Computed values

- Ba2CN2Cl2 [C2/m]: DFT (PBEsol) electron effective mass 0.48 m₀
- triclinic H₂AlCl₅ [P1, no. 1]: r2SCAN+D3(BJ) volume per atom 23 Å³/atom
- rhombohedral GaRhF₆ [R3̄, no. 148]: HSE06 hybrid DFT elastic constant C13 39.24 GPa, elastic constant C33 119.4 GPa, elastic constant C44 66.77 GPa, Poisson's ratio (Voigt–Reuss–Hill average) 0.134, longitudinal sound velocity vl (polycrystalline) 4.509 km s⁻¹, polycrystalline shear wave velocity 2.931 km s⁻¹
- tetragonal LiAgAl₂Se₄ [I4̄2m, no. 121]: PET-OMAD-S (machine-learned potential) compression modulus 49 GPa
- BaZnGa2Al [I-4m2]: PET-MAD-S 1.6 (machine-learned potential) GH 37.39 GPa, Hill Young's modulus EH 90.17 GPa, elastic constant C11 101.2 GPa, elastic constant C12 19.43 GPa, elastic constant C13 34.84 GPa, elastic constant C33 79.44 GPa
- monoclinic MnHgCl₂ [C2/m, no. 12]: r2SCAN meta-GGA volume per atom 27 Å³/atom
- monoclinic CaGe₂O₅: r2SCAN+D3(BJ) lowest zone-centre optic mode frequency (negative when imaginary) 80.68 cm-1, ε∞ (isotropic average) 3.534, mean long-wavelength refractive index 1.880
- rutile hafnium dioxide, 2.5 GPa: PET-OMat-S (machine-learned potential) lowest zone-centre optic mode frequency (negative when imaginary) 91.11 cm-1
- CoNiGa2 [P4/mmm]: DFT (PBEsol) (remark: without LO-TO splitting) ω_max(Γ) 267 cm-1
- tetragonal MgMo₂Rh₃ [P4/mmm, no. 123]: SevenNet-l3i5 (machine-learned potential) volume per atom 15 Å³/atom
- PbSi3C3Sn [Pm]: HSE06 hybrid DFT volume per atom 16 Å³/atom
- orthorhombic BeHg₃S₂Se₂ [Fmm2, no. 42], -1% (001) biaxial strain: DFT (PBEsol) (remark: without LO-TO splitting) ω_max(Γ) 524 cm-1
- trigonal Cd₃Hg₂Zn₃S₈ [P3m1, no. 156]: DFT (PBEsol) theoretical electronic band gap 0.6 eV
- rhombohedral VFeF₆ [R3̄, no. 148], +2% (0001) biaxial strain, out-of-plane dimension fixed: HSE12 highest spin moment of any atom 4.314 Bohr magnetons
- rhombohedral BaNi₂Cd [R3̄m, no. 166], at the lattice parameters of BaRh₂Cd: DFT (PBEsol) (remark: without LO-TO splitting) ω_max(Γ) 173 cm-1
- CaF2-type nickel disilicide, +2.25% (110) biaxial strain: r2SCAN meta-GGA (remark: without LO-TO splitting) ω_max(Γ) 336 cm-1
- Na2N3Br [P4/mbm]: mBEEF theoretical electronic band gap 3.9 eV
- monoclinic GaAl₃As₃Sb [Cm, no. 8], -1% (100) biaxial strain: r2SCAN meta-GGA volume per atom 24 Å³/atom
- orthorhombic Ca₂FeO₃ [Immm, no. 71]: HSE06 hybrid DFT (remark: not the ground state) average distance from the Fe site to its 6 nearest neighbors 2.255 Å
- AgAu5Zn4 [C2/m]: HSE06 hybrid DFT density of electronic states g(E) within roughly 0.4 eV on either side of the Fermi level 0.216 states/eV per atom
- monoclinic NiCuAg₃ [Cm, no. 8], 16 GPa: HSE06 hybrid DFT theoretical electronic band gap 0.0 eV
- orthorhombic V₂Fe [Fddd, no. 70]: r2SCAN meta-GGA volume per atom 12 Å³/atom
- tetragonal HfTa₂N [P4/nmm, no. 129], 6 GPa: DFT (PBEsol) (remark: without LO-TO splitting) ω_max(Γ) 598 cm-1
- tetragonal Pb₂GeTe₂F₂ [P4̄m2, no. 115], at the lattice parameters of Ba₂GeTe₂F₂: HSE06 hybrid DFT theoretical lowest direct band-gap energy E_dir 0.963 eV
- In3AlN3P [Cm]: Hartree-Fock theoretical electronic band gap 7.1 eV
- hexagonal Y₂CN₂O₂ [P6₃/mmc, no. 194]: PET-MAD-S 1.6 (machine-learned potential) volume per atom 14 Å³/atom
- tetragonal BeZn₂CdSe₄ [P4̄2m, no. 111]: DFT (PBEsol) static k value 10
- cubic Cd₄SeO₃ [P4̄3m, no. 215]: DFT (PBEsol) E_f -0.8 eV per atom
- cubic HfMnRuRh [F4̄3m, no. 216]: DFT (PBEsol) Debye temperature derived from elastic moduli 349.9 K
- RbNaZn2P2 [P4mm]: r2SCAN meta-GGA (remark: without LO-TO splitting) ω_max(Γ) 299 cm-1
- TaPd [P4/mmm]: EAM (force field) (remark: doubtful: it relaxed to a cell whose proportions differ from the given one's by over 8%; without LO-TO splitting) ω_max(Γ) 160 cm-1
- ZrAuGa [F-43m]: DFT (PBEsol) theoretical lowest direct band-gap energy E_dir 0.623 eV